DFT results

crystal; space group; system; functional; remark; result
clean W(110); -; "reaction Mo(NMe2)4 → C8H23MoN4* + H* (by C-H scission; Mo(NMe2)4 = tetrakis(dimethylamido)molybdenum) at a full inhibitor layer of acetic acid (bound by AcOH → C2H3O2* + ½ H2; 7.4 per nm²), less one molecule per cell,, 1.48 nm² supercell"; r2SCAN+rVV10; "not checked against measurements; an unconfirmed saddle; the inhibitors move aside, over an unknown barrier"; "ΔE‡ relative to the separated reactants 1.74 eV; Ea from the adsorbed state 2.21 eV; TS energy on the inhibited surface relative to that on the uninhibited surface, each at its best site 6.13 eV"
amorphous InGaZnO4 (quenching rate = 3 K/ps) with one O atom replaced by F; -; site: O, original bonds: O–Ga 1.89 Å, O–Ga 1.89 Å, O–Ga 1.92 Å; DD-PBE0; "a learned potential made the glass; not checked against measurements; one site in one model; includes a lasting rearrangement of the glass"; trap depth Ec − Et (1+/1-) -0.26 eV
CoSi; P213; free-standing 1.24 nm thick (110) film, 24 atomic layers, both faces Si-terminated and cut 0.58 Å above the next Co/Si layer, 300 K, current along [1-10]; PBEsol on rescaled r2SCAN geometries; "not checked against measurements; functionals differ widely on its moments"; "conductance per unit width in the ballistic limit (Fermi energy shifted by -0.2 eV) 4.07 G₀/nm; conductance per unit width in the ballistic limit (Fermi energy shifted by -0.1 eV) 4.41 G₀/nm; conductance per unit width in the ballistic limit (Fermi energy shifted by +0.1 eV) 4.42 G₀/nm; conductance per unit width in the ballistic limit (Fermi energy shifted by +0.2 eV) 3.61 G₀/nm"
β-phase ZrF4(100); -; reaction Zr* + 4 F* + Hhfac(g) → Zr vacancy + ZrF3(hfac)(g) + HF(g) at a top Zr atom (originally bonded to 6 F), 1.54 nm² surface cell; HSE06-D3(BJ)//r2SCAN+rVV10; r2SCAN+rVV10 missed its lab check on which materials etch; energy of the overall reaction per atom removed 3.03 eV